First-principles data

1. Si2N2O (Cmc21), Sc on Si's site, charge 0, spin 1/2, about C1 symmetry, nucleus: O with 2 Si at 1.61 to 1.64 Å, 2.64 Å from the atom with the most spin: r2SCAN on HSE06 geometries (remark: in a test radical the isotropic part was over 25% off the all-electron value) isotropic hyperfine parameter a for ¹⁷O -12.6 MHz, uniaxial hyperfine constant b of the oxygen-17 nucleus (A∥ = a + 2b) -5.26 MHz
2. ferroelectric orthorhombic HfO2, complex of a titanium dopant on a hafnium site and a carbon dopant on an oxygen site, charge -1, spin 1/2, on the O site with 3 Hf at a mean 2.10 Å, about C1 symmetry, nucleus: O with 2 Hf at 2.02 to 2.12 Å and 1 Ti at 2.10 Å, 2.66 Å from the atom with the most spin: PBEsol on HSE06 geometries (remark: this charge is never the stable one; the electron may be partly the host's own) isotropic hyperfine parameter a for ¹⁷O -7.35 MHz, uniaxial hyperfine constant b of the oxygen-17 nucleus (A∥ = a + 2b) -7.16 MHz, ¹⁷O quadrupole coupling constant 1.51 MHz, net unpaired spin inside the atomic Voronoi polyhedron 0.046 electrons
3. sapphire (Al2O3), complex of an interstitial copper atom and a lanthanum dopant on an aluminum site, charge 0, spin 1/2, about C1 symmetry, nucleus: O with 4 Al at 1.85 to 1.99 Å, 2.4 Å from the atom with the most spin: PBEsol on HSE06 geometries (remark: this charge is never the stable one) isotropic hyperfine parameter a for ¹⁷O -68.1 MHz, uniaxial hyperfine constant b of the oxygen-17 nucleus (A∥ = a + 2b) -7.45 MHz, ¹⁷O quadrupole coupling constant 2.08 MHz, net unpaired spin inside the atomic Voronoi polyhedron 0.055 electrons
4. β-Ga2O3 (C2/m), potassium dopant on a gallium site, charge +1, spin 3/2, on the Ga site with 4 O at a mean 1.84 Å, about C1 symmetry, nucleus: O with 3 Ga at 1.86 to 2.05 Å, 5.41 Å from the atom with the most spin: r2SCAN on HSE06 geometries (remark: a lower, rearranged state exists; in a test radical the isotropic part was over 25% off the all-electron value) isotropic hyperfine parameter a for ¹⁷O -20.2 MHz, uniaxial hyperfine constant b of the oxygen-17 nucleus (A∥ = a + 2b) -13.0 MHz
5. low quartz (O2Si), complex of a tin dopant on a silicon site and a phosphorus dopant on a silicon site, charge 0, spin 1/2, about C1 symmetry, nucleus: O with 1 P at 1.49 Å and 1 Sn at 2.17 Å, 2.17 Å from the atom with the most spin: DD-PBE0 on HSE06 geometries isotropic hyperfine parameter a for ¹⁷O -152 MHz, uniaxial hyperfine constant b of the oxygen-17 nucleus (A∥ = a + 2b) -19.3 MHz, ¹⁷O quadrupole coupling constant -5.11 MHz, net unpaired spin inside the atomic Voronoi polyhedron 0.137 electrons
6. baddeleyite (O2Zr), technetium dopant on a zirconium site, charge +1, spin 1, about C1 symmetry, nucleus: O with 1 Tc at 2.09 Å and 3 Zr at 2.19 to 2.34 Å, 2.09 Å from the atom with the most spin: DD-PBE0 on HSE06 geometries isotropic hyperfine parameter a for ¹⁷O -2.32 MHz, uniaxial hyperfine constant b of the oxygen-17 nucleus (A∥ = a + 2b) 3.23 MHz, ¹⁷O quadrupole coupling constant -3.83 MHz, net unpaired spin inside the atomic Voronoi polyhedron 0.052 electrons
7. hafnon (HfO4Si), lanthanum dopant on a hafnium site, charge +1, spin 1, about C1 symmetry, nucleus: O with 1 Si at 1.66 Å and 2 Hf at 2.19 to 2.29 Å, 2.25 Å from the atom with the most spin: DFT-HSE06 (remark: the defect's images may have set the spin's place) isotropic hyperfine parameter a for ¹⁷O -27.1 MHz, uniaxial hyperfine constant b of the oxygen-17 nucleus (A∥ = a + 2b) -28.9 MHz, net unpaired spin inside the atomic Voronoi polyhedron 0.345 electrons, s contribution to the site's PAW-sphere spin magnetisation 0.009 electrons, p-projected spin magnetization within the atom's PAW sphere 0.299 electrons
8. bixbyite In2O3 (Ia-3), N on O's site next to a vacancy of In, charge +1, spin 1/2, on the In site with 6 O at a mean 2.19 Å, about C1 symmetry, nucleus: O with 1 N at 1.36 Å and 2 In at 2.30 to 2.33 Å, 1.36 Å from the atom with the most spin, mean of 2 alike: DFT-HSE06 (remark: this charge is never the stable one) isotropic hyperfine parameter a for ¹⁷O -13.9 MHz, uniaxial hyperfine constant b of the oxygen-17 nucleus (A∥ = a + 2b) -21.6 MHz, ¹⁷O quadrupole coupling constant -11.1 MHz, η_EFG 0.43, net unpaired spin inside the atomic Voronoi polyhedron 0.117 electrons, s contribution to the site's PAW-sphere spin magnetisation 0.002 electrons
9. rutile GeO2, cadmium dopant on a germanium site, charge 0, spin 1, about D2h symmetry, nucleus: O with 2 Ge at 1.84 Å and 1 Cd at 2.04 Å, 2.04 Å from the atom with the most spin, mean of 2 alike: r2SCAN on HSE06 geometries (remark: in a test radical the isotropic part was over 25% off the all-electron value) isotropic hyperfine parameter a for ¹⁷O -34.1 MHz, uniaxial hyperfine constant b of the oxygen-17 nucleus (A∥ = a + 2b) -16.4 MHz
10. cubic O3Y2 (Ia-3), copper dopant on an yttrium site, charge +2, spin 1, on the Y site with 6 O at a mean 2.28 Å, about C1 symmetry, nucleus: O with 1 Cu at 1.90 Å and 3 Y at 2.30 to 2.51 Å, 2.94 Å from the atom with the most spin: r2SCAN on HSE06 geometries (remark: a lower, rearranged state exists; in a test radical the isotropic part was over 25% off the all-electron value) isotropic hyperfine parameter a for ¹⁷O -4.30 MHz, uniaxial hyperfine constant b of the oxygen-17 nucleus (A∥ = a + 2b) -4.43 MHz
11. MgO (magnesium oxide) (Fm-3m), lithium dopant on a magnesium site, charge +1, spin 1, about Cs symmetry, nucleus: O with 6 Mg at 2.08 to 2.14 Å, 2.95 Å from the atom with the most spin, mean of 2 alike: PBEsol on HSE06 geometries (remark: HSE06, which gave the structure, may spread the hole too far) isotropic hyperfine parameter a for ¹⁷O -0.59 MHz, uniaxial hyperfine constant b of the oxygen-17 nucleus (A∥ = a + 2b) -2.76 MHz, ¹⁷O quadrupole coupling constant -0.61 MHz, net unpaired spin inside the atomic Voronoi polyhedron 0.043 electrons
12. ordered Hf0.5Zr0.5O2 (Pc), complex of a tungsten dopant on a hafnium site and an aluminum dopant on a zirconium site, polar orthorhombic phase, Hf and Zr in alternate (001) planes, charge -1, spin 1, about C1 symmetry, nucleus: O with 1 W at 2.10 Å, 2 Zr at 2.15 to 2.27 Å and 1 Hf at 2.25 Å, 2.1 Å from the atom with the most spin: r2SCAN on HSE06 geometries (remark: in a test radical the isotropic part was over 25% off the all-electron value) isotropic hyperfine parameter a for ¹⁷O -2.40 MHz, uniaxial hyperfine constant b of the oxygen-17 nucleus (A∥ = a + 2b) 1.66 MHz